Crystal	System	Functional	Remark	Result
non-crystalline In–Ga–Zn oxide with [In]:[Ga]:[Zn] = 3:1:1	Ga atom (neighbours O at 1.82, 1.88 and 1.92 Å; H at 1.62 Å; nearest metal Ga at 3.09 Å; 1.62 Å from the defect) at an O vacancy holding two H (charge +2; as one H on metal and a hydroxyl; the missing O was bonded to 2 In and 1 Ga; nearest metals Ga at 1.7 Å, In at 2.3 Å, In at 2.9 Å, In at 3.3 Å and Zn at 3.4 Å)	r2SCAN ΔSCF	not checked against measurements; a learned potential made the glass; includes a lasting rearrangement of the glass; without the cell's charged background, about 0.2 eV higher per unit of positive charge	Ga 2p core-level shift (CLS) from the mean Ga binding energy in the pristine film 0.67 eV
α-AlF$_3$(01$\bar{1}$2) (CN = 5 site)	ligand transfer F* + AlCl(CH3)2 → CH3* + AlFCl(CH3), which hands CH3 to a top Al atom (originally bonded to 5 F), simulation cell with a 1.92 nm² cross-section parallel to the surface	ωB97M-V//r2SCAN+rVV10	r2SCAN+rVV10 missed its lab check on barriers; a higher saddle may lie on the way; a lower path may exist; a more strongly bound state lies off this path; the saddle may be that of another motion	effective barrier including desorption, defined as the largest rise from any state to a later state 2.98 eV
RuF5 adsorbed on Al-terminated RuAl(100) precovered with 22.3 Ru per nm²	1.07 nm² cell	RPBE//rev-vdW-DF2	the same calculation in rev-vdW-DF2 missed its lab check on clean surfaces; the layer rearranges into a lower form than its reference; an adsorbed state may be short-lived; it may split as it lands; the layer has a lower arrangement that the search missed; the layer is metastable	adsorption energy E$_{ads}$ (negative = bound) -4.64 eV; adsorption energy relative to that on the clean surface (positive = destabilized) 3.13 eV
α-cristobalite SiO$_2$(101) slab carrying 4.9 OCH$_3$ per nm² of surface	Cl atom (bonded to C of the surface) of reacted SiCl4 (split into Cl3Si (on O) and CH3Cl (with CH3 from the slab, with no bond to the surface)), adsorbate coverage of 0.61 per nm²	PBEsol ΔSCF on r2SCAN+rVV10 geometries	not checked against measurements; other products may be lower	E$_B$(Cl 2p3/2) − E$_B$(Cl 2p3/2, Cl bonded to Si in SiCl$_4$ gas) -2.10 eV
amorphous gallium zinc oxide with an atomic Ga:Zn ratio of 2:1	Zn atom (bonded to 5 O; to 4 O without the defect; 2.40 Å from the defect) at interstitial H (charge +1; as a hydroxyl; nearest metals Ga at 2.3 Å, Zn at 2.4 Å, Ga at 2.5 Å, Ga at 2.5 Å and Zn at 2.6 Å)	LAK on r2SCAN geometries	such values missed their lab check; a learned potential made the glass	nuclear quadrupole coupling constant C_Q of ⁶⁷Zn -29.3 MHz
vapor-phase ligand metathesis of GaH(C$_2$H$_5$)$_2$ with SiH$_4$ giving GaH$_2$(C$_2$H$_5$) and SiH$_3$CH$_2$CH$_3$	-	ωB97M-V//ωB97X-D3(BJ)	not checked against measurements	activation enthalpy at 298 K relative to the separated reactants on the singlet surface 108.4 kJ mol⁻¹
SiO$_2$/Si$_{0.5}$Ge$_{0.5}$(001) interface with the Si$_{0.5}$Ge$_{0.5}$ strained to Si	Si dangling bond (backed by two Si and one Ge, a centre of the Pb family) with added F near the interface, 0.9 angstroms inside the Si$_{0.5}$Ge$_{0.5}$ from interface 1	HSE06	one site in one model	net spin magnetic moment in charge state 0 0.00 μB; d(F–Si), shortest bond of the F atom, q = 0 1.612 Å; net atomic charge on the F atom from IAO population analysis, charge state 0 -0.54 e
non-crystalline In–Ga–Zn oxide with [In]:[Ga]:[Zn] = 2:1:2	O atom (bonded to 3 In; 3.06 Å from the defect) at an O vacancy holding one H (charge -1; as H on metal; the missing O was bonded to 2 In and 1 Ga; nearest metals Ga at 1.6 Å, In at 1.6 Å, In at 2.8 Å, Ga at 3.2 Å and Zn at 3.5 Å)	LAK on r2SCAN geometries	such values missed their lab check; a learned potential made the glass; it may ionize in a larger cell; metals trap two of the electrons, and in HSE06 such forms are almost never as stable as charge +1	oxygen-17 quadrupolar coupling C_Q 4.24 MHz